Calculated properties

Q: What does HSE give for a (100)-oriented Sr2Bi2O5 surface (P21/m) (terminated by O over Bi, from the bulk band edges)?
A: The electron affinity is 2.37 eV.

Q: What does HSE give for a (101)-oriented chalcopyrite silver aluminum sulfide surface (terminated by Ag over S, from the bulk band edges)?
A: The electron affinity is 3.41 eV.

Task: estimate the HSE result for a (101) slab of PbCrO(BO3) (Pnma) (terminated by B over Pb, from the bulk band edges).
Answer: electron affinity 2.39 eV

Q: What does HSE give for a (010)-oriented BaF3 surface (Pmmn) (terminated by F over BaF, from the bulk band edges)?
A: The electron affinity is 5.52 eV.

Q: What does r²SCAN give for the (110) surface of Cu2Ga2Se3S (C2) (ending in Cu over Se, from the bulk band edges)?
A: The electron affinity is 4.24 eV.

Q: What does r2SCAN+rVV10 give for a (0001)-oriented BaMg2Bi2 surface (P-3m1) (terminated by a half-occupied layer of Ba over Bi, from the bulk band edges) (remark: The ionisation energy lies outside the usual range, so it may be wrong)?
A: The electron affinity is 0.67 eV.

Q: What does r2SCAN+U give for the (011) surface of SrFe3(PO4)3 (Imma) (ending in Sr over 2 O, half a plane of Fe, O and 2 P, from the bulk band edges)?
A: The electron affinity is 3.28 eV.

Q: What does HSE give for a (001) slab of rubidium tungstate (Rb2WO4) (C2/m) (terminated by O over O and Rb, from the bulk band edges)?
A: The electron affinity is 1.35 eV.

Q: What does HSE give for a (110)-oriented tetragonal red lead surface (terminated by Pb over O, from the bulk band edges)?
A: The electron affinity is 3.25 eV.

Task: estimate the r²SCAN result for a (001)-oriented double perovskite Ca2InNbO6 surface (terminated by Ca2O2 over 2 O, from the bulk band edges).
Answer: electron affinity 1.11 eV

Task: estimate the r²SCAN result for the (01-12) surface of Ba2ZnTeO6 (R-3m) (ending in Ba over O, from the bulk band edges).
Answer: electron affinity 1.97 eV

Q: What does HSE give for a (010)-oriented Sc2V2O7 surface (P-1) (terminated by O over O, Sc, V, O and O, from the bulk band edges)?
A: The electron affinity is 3.25 eV.

Task: estimate the HSE result for a (11-1) slab of AgZrO(AsO4) (C2/c) (terminated by O over Zr, from the bulk band edges).
Answer: electron affinity 3.66 eV

Q: What does r2SCAN+U give for the (10-1) surface of Ca2CoSbO6 (P21/c) (ending in 2 O over O, from the bulk band edges)?
A: The electron affinity is 4.63 eV.

Q: What does r²SCAN give for a (01-12)-oriented calcite-type indium borate surface (R-3c) (terminated by a half-occupied layer of BO over O, from the bulk band edges)?
A: The electron affinity is 4.80 eV.

Q: What does r²SCAN give for a (71-1)-oriented Al4TiO8 surface (C2/m) (terminated by AlO2 (out of Al4TiO8) over Al3TiO6 (out of Al4TiO8) and Al4TiO8, from the bulk band edges)?
A: The electron affinity is 4.84 eV.